Computed values

According to MACE-MPA-0 (machine-learned potential), cubic Zn3HgS4 in P-43m, no. 215 has an energy of mixing from ZnS and HgS in the F-43m structure of 19.68 meV/atom.